Simulation summary

We ran DFT (r2SCAN) on an In atom (bonded to 5 O and 1 H; to 6 O without the defect; 2.11 Å from the defect) at an O vacancy holding one H (charge +1; as H on metal; the missing O was bonded to 2 In and 1 Zn; nearest metals In at 1.7 Å, In at 2.4 Å, Ga at 3.1 Å, Zn at 3.3 Å and In at 3.6 Å) in InGaZnO₄ in a low-density amorphous state at 4.75 g/cm³ (remark: not checked against measurements; a learned potential made the glass; without the cell's charged background, about 0.2 eV higher per unit of positive charge; with the core hole its sign may differ) and found that its initial-state In 1s binding-energy shift (relative to its element's mean in the defect-free film) is 0.33 eV and its initial-state In 1s binding-energy shift (relative to the same atom without the defect) is 0.12 eV.